{"formula": "VMoSeTe3", "sg": "No. 164", "xc": "rev-vdW-DF2", "density [g/cm3]": 7.038, "mean nearest-neighbour distance [Å]": 2.653, "unit cell dimension a [Å]": 3.491, "c-axis length [Å]": 27.21, "avg. NN distance at the V site (6 neighbors) [Å]": 2.684}
{"formula": "thallium lead triiodide", "sg": "No. 63", "xc": "DFT-r2SCAN", "calculated E_g [eV]": 2.52, "lab value": "band gap 2.3 eV (indirect)"}
{"formula": "Nowotny–Juza lithium zinc phosphide", "case": "+2.25% uniaxial strain along [110], other dimensions held", "xc": "DFT-PBEsol", "lowest ω_opt(Γ) (< 0 if imaginary) [cm-1]": 215.4, "relative permittivity ε_r (electronic contribution, averaged over directions)": 10.13, "n_∞ (orientational average)": 3.183}
{"formula": "ordered Cd0.25Zn0.75Se0.25Te0.75", "sg": "No. 156", "case": "at 3 GPa", "xc": "DFT-r2SCAN", "electron effective mass [m0]": 0.14}